monoclinic Ce<sub>4</sub>FeO<sub>10</sub> in No. 13 by r2SCAN+U -> computed bandgap energy 1.01 eV
tetragonal LaMg<sub>6</sub>Ge<sub>2</sub> in No. 123 by r2SCAN meta-GGA -> interband contribution to ε<sub>2</sub> at 0.5 eV 65, interband contribution to ε<sub>2</sub> at 0.75 eV 60, interband contribution to ε<sub>2</sub> at 1 eV 50, interband contribution to ε<sub>2</sub> at 1.25 eV 38, interband contribution to ε<sub>2</sub> at 1.5 eV 33, interband contribution to ε<sub>2</sub> at 2 eV 29
monoclinic Cu<sub>2</sub>HfTeSeS in No. 12 by r2SCAN shifted to the HSE06 gap -> refractive index extrapolated to infinite wavelength 3.11, high-frequency dielectric constant 9.68, refractive index at 589 nm 3.65, birefringence Δn at long wavelengths 0.396, 589 nm birefringence 0.871, direct absorption onset at α = 1 μm⁻¹ 1.23 eV
cubic Gd<sub>3</sub>Co<sub>4</sub>Sn<sub>13</sub> in No. 223 by r2SCAN meta-GGA -> absolute local spin moment on Gd including SOC 7.11 μB
monoclinic BaIr<sub>4</sub>Se<sub>8</sub> in No. 12 by r2SCAN meta-GGA -> pressure derivative of the band gap -0.1 meV/GPa, computed volume deformation potential of the band gap a<sub>V</sub> 0.01 eV, computed direct band gap deformation potential ∂E<sub>g</sub>,dir/∂ln V -0.93 eV, K 97.4 GPa
RbTl2CeI8 in P-1, triclinic by r2SCAN+rVV10 -> Rb-site V<sub>zz</sub> 1.90 ×10²¹ V/m², Rb-site field-gradient asymmetry parameter 0.56, magnitude of the Rb quadrupole coupling constant 6.13 MHz, highest NQR transition frequency for Rb 3.22 MHz, Tl-site V<sub>zz</sub> -5.57 ×10²¹ V/m², Tl-site field-gradient asymmetry parameter 0.70
triclinic YFe<sub>2</sub>B<sub>2</sub> in No. 2 by r2SCAN meta-GGA -> bulk resistivity times mean free path along the axis where the product is largest 40.9 ×10⁻¹⁶ Ω m²
tetragonal Y<sub>2</sub>CuAu<sub>3</sub>Si<sub>4</sub> in No. 115 by r2SCAN meta-GGA -> unscreened Drude plasma frequency ħω_p 3.82 eV, minimum unscreened ħω_p over polarizations 2.13 eV, energy of the lowest plasmon mode 16.25 eV, fraction of incident sunlight absorbed by an opaque specimen 46 %, luminous transmittance T<sub>lum</sub> for a 10 nm thin film 18 %, hyperbolic bandwidth 0.00 eV